vitreous GeS₂, reaction Ge-S + HBr → Ge-Br + H-S of one molecule with one Ge-S bond, at one 2.22 Å bond picked as typical, with the attacked Ge bonded to 4 S, and the leaving S to 2 Ge at an angle of 106° to the bond | r2SCAN on r2SCAN+rVV10 geometries (remark: not checked against measurements; a learned potential made the glass) | ΔE(free molecule + empty glass → pre-reaction complex) -0.03 eV
vitreous Si₄O₅N₂, reaction Si-O + HCl → Si-Cl + H-O of one molecule with one Si-O bond, at one 1.63 Å bond picked for a low transition state, with the attacked Si bonded to 3 O and 1 N, and the leaving O to 2 Si at an angle of 131° to the bond | PBE0-D3(BJ) on r2SCAN+rVV10 geometries (remark: not checked against measurements; a learned potential made the glass) | ΔE(free molecule + empty glass → pre-reaction complex) -0.44 eV
amorphous SiO2 of low density, reaction Si-O + HCl → Si-Cl + H-O of one molecule with one Si-O bond, at one 1.64 Å bond picked for a low product, with the attacked Si bonded to 4 O, and the leaving O to 2 Si at an angle of 134° to the bond | rev-vdW-DF2 on r2SCAN+rVV10 geometries (remark: not checked against measurements; the glass is a bond-switching model) | ΔE(free molecule + empty glass → pre-reaction complex) -0.27 eV
amorphous SiOCN with 11 at.% H (Si₄₀O₄₀N₁₈C₁₀H₁₄ model), reaction Si-O + HBr → Si-Br + H-O of one molecule with one Si-O bond, at one 1.64 Å bond picked as typical, with the attacked Si bonded to 2 O and 2 C, and the leaving O to 2 Si at an angle of 120° to the bond | r2SCAN on r2SCAN+rVV10 geometries (remark: not checked against measurements; the glass is a bond-switching model) | ΔE(free molecule + empty glass → pre-reaction complex) 1.23 eV
hydrogenated a-SiC containing 42 atom % H (Si₄₀C₄₄H₆₀ supercell), reaction Si-H + HBr → Si-Br + H2 of one molecule with one Si-H bond, at one 1.48 Å bond picked as typical, with the attacked Si bonded to 1 H, 1 C and 2 Si, and the leaving H to 1 Si | PBE0-D3(BJ) on r2SCAN+rVV10 geometries (remark: not checked against measurements; the glass is a bond-switching model; other bonds change too; the molecule is no longer intact at the start; includes a lasting rearrangement of the glass) | ΔE(free molecule + empty glass → pre-reaction complex) -0.30 eV